When Mo migration by the vacancy mechanism in TiSi2 in Cmcm (on Ti's site, paired with a vacancy of Ti, axes a < c < b) is calculated with RPBE on r2SCAN geometries (remark: not checked against measurements), the E_b(solute–vacancy), with E_b > 0 for attraction is 0.21 eV. When Ni diffusing by the vacancy mechanism in molybdenum phosphide (MoP) in P-6m2 (occupying the Mo lattice site, associated with a missing Mo atom) is calculated with DFT-r2SCAN (remark: not checked against measurements), the E_b(solute–vacancy), with E_b > 0 for attraction is 0.13 eV. When Au diffusing by the vacancy mechanism in Mo3Al intermetallic in Pm-3n (occupying the Mo lattice site, associated with a missing Mo atom) is calculated with optB86b-vdW on r2SCAN geometries (remark: not checked against measurements), the E_b(solute–vacancy), with E_b > 0 for attraction is 1.40 eV. When Pd migration by the vacancy mechanism in ZrSi2 in Cmcm (on Zr's site, paired with a vacancy of Zr, axes c < a < b) is calculated with PBEsol on r2SCAN geometries (remark: not checked against measurements), the E_b(solute–vacancy), with E_b > 0 for attraction is -0.04 eV. When Cd diffusing by the vacancy mechanism in ScAl intermetallic in Pm-3m (occupying the Al lattice site, associated with a missing Al atom) is calculated with RPBE on r2SCAN geometries (remark: not checked against measurements), the E_b(solute–vacancy), with E_b > 0 for attraction is 0.02 eV. We ran optB86b-vdW on r2SCAN geometries on Ge diffusing by the vacancy mechanism in Ru2Al3 intermetallic in I4/mmm (from substitutional Ge on the Ru sublattice plus an Ru vacancy, the most stable pair having Ge on an Al site) (remark: not checked against measurements; the host rearranges differently round the pair and the lone vacancy) and found that its E_b(solute–vacancy), with E_b > 0 for attraction is 0.65 eV. When Au diffusing by the vacancy mechanism in NbAl3 intermetallic in I4/mmm (occupying the Al lattice site, associated with a missing Al atom) is calculated with RPBE on r2SCAN geometries (remark: not checked against measurements), the E_b(solute–vacancy), with E_b > 0 for attraction is -0.15 eV.